galena (PbS) (Fm-3m), Mn on Pb's site / DD-RSH-CAM / d$_{min}$(Mn–S), q = 0 2.61 Å / distance of the Mn atom from the lattice site, charge 0 0.11 Å